Computed values

LaAuSe<sub>2</sub> [No. 57] / r2SCAN+rVV10 / formation energy from the elements -1.48 eV per atom
KEuW2O8 [C2/c] / r²SCAN / formation energy from the elements -2.62 eV per atom
Ni<sub>3</sub>Ti(PO<sub>4</sub>)<sub>4</sub> [No. 6] / r2SCAN+U / formation energy from the elements -2.14 eV per atom
V3O4F2 [P-1] / r2SCAN+U / formation energy from the elements -2.72 eV per atom
Gd<sub>2</sub>Be<sub>2</sub>GeSi [No. 187] / r²SCAN / formation energy from the elements -0.69 eV per atom
ZrVO4 [I41md] / r2SCAN+U / formation energy from the elements -3.05 eV per atom
Ca<sub>4</sub>AlP [No. 13] / r²SCAN / formation energy from the elements -0.59 eV per atom
Y<sub>2</sub>Al<sub>2</sub>Ge [No. 63] / r²SCAN / formation energy from the elements -0.71 eV per atom
Li<sub>2</sub>CaMnI<sub>6</sub> [No. 146] / r2SCAN+U+rVV10 / formation energy from the elements -1.32 eV per atom
ScCu<sub>5</sub>Sn<sub>2</sub> [No. 123] / r²SCAN / formation energy from the elements -0.10 eV per atom
Li<sub>2</sub>BaMg<sub>2</sub>Si<sub>2</sub> [No. 166] / r²SCAN / formation energy from the elements -0.37 eV per atom
Nb2Ru3Si2 [R3m] / r²SCAN / formation energy from the elements -0.60 eV per atom